DFT results

At the spin-polarized r2SCAN+rVV10 on geometries relaxed without spin level, a shorted FeCAP made of (001)-oriented Pca21 Hf0.5Zr0.5O2 and (100)-oriented, oxygen-terminated IrO2 electrodes (8 cation planes thick, ordered alloy, rutile IrO2 strained to fit the film, abrupt single-domain model, polarization counted from cubic fluorite, with 1 O added for each outermost cation at its top interface, at the top electrode) (remark: the same calculation in r2SCAN+rVV10 missed its lab check; carriers spilled into the film in r2SCAN+rVV10, so barriers and fields reflect a pinned band edge, not the interface; includes any change in the interface's bonding) shows a change in electron Schottky barrier height on polarization reversal (P away from minus toward the electrode) of -1.25 eV.
According to spin-polarized r2SCAN+rVV10 on geometries relaxed without spin, a shorted FeCAP made of (001)-oriented Pca21 ZrO2 and (111)-oriented, titanium-terminated TiN electrodes (8 cation planes thick, rock-salt TiN strained to fit the film, abrupt single-domain model, polarization counted from cubic fluorite, with 1/2 N added for each outermost cation at its top interface, at the bottom electrode) (remark: the same calculation in r2SCAN+rVV10 missed its lab check; a band edge is near the Fermi level in r2SCAN+rVV10, so carriers may spill into the film; electrons in the film probably pin an interface's barrier; includes any change in the interface's bonding) has a change in electron Schottky barrier height on polarization reversal (P away from minus toward the electrode) of 0.63 eV.